Calculated properties

[HSE06 hybrid DFT] diamond cubic Si in Fd-3m, B on Si's site next to In on Si's site, net spin 0 μB at charge 0 and 1 μB at charge -1 (remark: the spin is unsure; such barriers missed their lab check, and real ones can be far lower): Marcus electron-capture barrier, q = 0 = 1.04 eV, Marcus barrier for hole capture in charge state -1 = 0.02 eV
[DD-r²SCAN] quartz (SiO2) in P3221, interstitial O, spin-polarized, total moment 1 μB at charge state -1 and 0 μB at charge state -2, not the lowest-energy structure but a metastable one at charge state -2 (remark: one vibration describes it poorly; such barriers missed their lab check, and real ones can be far lower): Marcus barrier for hole capture in charge state -2 = 1.68 eV
[HISS] monoclinic HfO2 in P21/c, P on O's site, on the O site with 3 Hf neighbours at a mean 2.08 Å, net spin 0 μB at charge +3 and 1 μB at charge +2, in a metastable form at charge +3 (remark: it has rearranged away from the named sites; one charge is never the lowest (negative U); one vibration describes it poorly; other motions may carry the capture; the host also self-traps holes; such barriers missed their lab check, and real ones can be far lower): Marcus barrier for hole capture in charge state +2 = 0.37 eV
[DD-r²SCAN] 4H-SiC, interstitial C, spin magnetic moments of 1 and 2 μB in charge states +1 and 0, respectively (remark: the spin is unsure; such barriers missed their lab check, and real ones can be far lower): Marcus electron-capture barrier, q = +1 = 1.10 eV, Marcus barrier for hole capture in charge state 0 = 0.69 eV
[HISS] ZnGaInO4 in P2/m, substitutional S impurity at the O site, cations ordered, O site, first shell of 1 Ga + 3 In with mean distance 2.15 Å, m_tot = 1 μB at q = +5 and 0 μB at q = +4, metastable (not lowest-energy) state at q = +4 (remark: it has rearranged away from the named sites; one charge is never the lowest (negative U); an unsure charge correction; such barriers missed their lab check, and real ones can be far lower): Marcus electron-capture barrier, q = +5 = 0.48 eV, classical barrier for hole capture at charge state +4 (configuration-coordinate diagram) = 0.07 eV, Marcus barrier for hole capture in charge state +4 = 0.10 eV
[r2SCAN meta-GGA] zincblende Si0.5Ge0.5, interstitial vanadium, ordered alloy, total magnetic moment 2 μB for q = +1 and 1 μB for q = 0, metastable configuration for q = +1 (remark: the spin is unsure; such barriers missed their lab check, and real ones can be far lower): Marcus electron-capture barrier, q = +1 = 0.07 eV, Marcus barrier for hole capture in charge state 0 = 0.63 eV
[HISS] α-Al2O3, substitutional Ga impurity at the Al site, spin magnetic moments of 1 and 0 μB in charge states +1 and 0, respectively (remark: from an extrapolated curve; such barriers missed their lab check, and real ones can be far lower): Marcus barrier for hole capture in charge state 0 = 0.15 eV
[HSE06 hybrid DFT] beta-Si3N4, interstitial Pt, spin magnetic moments of 1 and 0 μB in charge states +1 and 0, respectively (remark: the carrier changes its orbital on the way; one vibration describes it poorly; such barriers missed their lab check, and real ones can be far lower): Marcus barrier for hole capture in charge state 0 = 0.07 eV
[HISS] alpha-GaN, substitutional Si impurity at the N site, spin-polarized, total moment 1 μB at charge state +2 and 2 μB at charge state +1, not the lowest-energy structure but a metastable one at charge state +2 (remark: one charge is never the lowest (negative U); the same atoms are lower as another defect; the carrier changes its orbital on the way; such barriers missed their lab check, and real ones can be far lower): Marcus barrier for hole capture in charge state +1 = 0.00 eV
[r2SCAN meta-GGA] monoclinic ZrO2, substitutional Si impurity at the Zr site, spin-polarized, total moment 1 μB at charge state +1 and 0 μB at charge state 0, not the lowest-energy structure but a metastable one at charge state +1 (remark: from an extrapolated curve; such barriers missed their lab check, and real ones can be far lower): Marcus electron-capture barrier, q = +1 = 1.80 eV
[HSE06 hybrid DFT] bixbyite In2O3 in Ia-3, In vacancy, at the In site with 6 O neighbors (average distance 2.19 Å), spin moment 0 μB in the -1 charge state and 1 μB in the -2 charge state, with the -1 charge state in a metastable structure (remark: one charge is never the lowest (negative U); a lower electronic state was found; other motions may carry the capture; the carrier changes its orbital on the way; such barriers missed their lab check, and real ones can be far lower): Marcus electron-capture barrier, q = -1 = 1.86 eV